DFT results

When titanium niobium silicide (Ti3Nb3Si4) in Amm2 is calculated with HISS, the computed band gap E_g is 0.00 eV.